DFT results

With r2SCAN+rVV10, we obtain for the reaction O-H* + SiCl4 → O-SiCl3* + HCl on methylated amorphous SiO2 (a model of SiOCH), with 2.8 Si-CH3 and 1.4 OH per nm² (1.45 nm² cell) (remark: one patch of a glass that a learned potential made; the slab may have a lower form) a length of the new Si-O bond in the product of 1.60 Å.
With PBEsol ΔSCF on r2SCAN+rVV10 geometries, we obtain for a C atom (in C11H24HfN3, which has no bond to the surface; bonded to 3 H and N; 3.9 Å above the adsorbate-free surface's top heavy atom) of reacted HfCp(NMe2)3 (turned into C11H24HfN3 (with H from the slab, with no bond to the surface)) on Ru(0001) with one fcc-bound H atom per top-layer Ru atom (adsorption density 0.99 nm⁻²) (remark: not checked against measurements; other products may be lower; the hole is probably overscreened in this small cell; a charge-transfer final state, so the main line may lie higher) a core-level C 1s binding-energy shift (relative to C bonded to 3 H and N in gaseous HfCp(NMe2)3, after adding the adsorbate-free surface's work function) of 0.59 eV.